First-principles data

r2SCAN + transition-state theory with a kT/h prefactor run on V_O near the a-HfO2/a-InGa3Zn2O8 interface, 2.0 Å into the amorphous HfO2 from interface 2, total charge +1, reaction: H in the O vacancy → the vacancy + H on a nearby anion (remark: one path at one site in one model; may include a change elsewhere in the stack; not checked against measurements) finished: log10 k_f (k_f in s⁻¹, ZPE-corrected) at 125 °C = -16.5, log10 k_f (k_f in s⁻¹, ZPE-corrected) at 400 °C = -4.3